Computed values

With HSE06, we obtain for CaMgZnAl (space group F-43m) (at 4.5 GPa) (remark: without LO-TO splitting) a top optical phonon of 285 cm⁻¹.

With PET-MAD-S 1.6+D3(BJ) (machine-learned potential), we obtain for SrTiF6 (strontium fluorotitanate) (space group R-3m) (remark: without LO-TO splitting) a top optical phonon of 633 cm⁻¹.

With HSE06+D3, we obtain for CdSiS3 (space group R-3) (on the lattice of ZnSiS3) (remark: without LO-TO splitting) a top optical phonon of 500 cm⁻¹.

Calculations on Co4Al3Sn (space group P4/mmm) (on the lattice of Co4Al3Ge) with MACE-MPA-0 (machine-learned potential) (remark: without LO-TO splitting) yield a top optical phonon of 439 cm⁻¹.